Computed values

formula; space group; system; experiment; functional; result
Cu3Pt; Pm-3m; -; a = 3.682 Å (ordered Cu3Au type); DFT-PBEsol; lattice constant a 3.669 Å
AlTi₂Hf₂N₃; No. 194; -; -; DFT-r2SCAN; "lattice constant a 3.101 Å; lattice constant c 23.98 Å"
In3GaP4; R3m; Si substituting for Ga, 1 in 4; -; DFT-PBE; "lattice constant a 4.145 Å; lattice constant c 40.42 Å; mean distance from the doped site to its 4 nearest neighbours 2.372 Å; change in volume per atom 0.080 %"
NiPt; R-3m; -; -; DFT (LDA); "lattice constant a 2.666 Å; lattice constant c 12.42 Å"
CrMo₃N₄; No. 164; Cr-site Co, 1 out of 4; -; DFT-PBEsol; "lattice constant a 2.819 Å; lattice constant c 10.94 Å; mean distance from the doped site to its 6 nearest neighbours 2.092 Å; change in volume per atom 0.449 %"
ordered GaP₀.₂As₀.₈; No. 8; As-site Se (site 1 of 2), 1 out of 12; -; DFT-r2SCAN; "lattice constant a 6.906 Å; lattice constant b 20.02 Å; lattice constant c 3.983 Å; mean distance from the doped site to its 4 nearest neighbours 2.563 Å; change in volume per atom 1.610 %"
GaInPt; No. 216; Pt-site Pd, 1 out of 8; -; DFT-PBEsol; "lattice constant a 6.158 Å; mean distance from the doped site to its 8 nearest neighbours 2.661 Å; change in volume per atom -0.212 %"
Na₂SiO₃; No. 36; Na-site Zn, 12.5% Zn doping; -; DFT-PBEsol; "lattice constant a 10.45 Å; lattice constant b 6.102 Å; lattice constant c 4.877 Å; mean distance from the doped site to its 5 nearest neighbours 2.381 Å; change in volume per atom 0.295 %"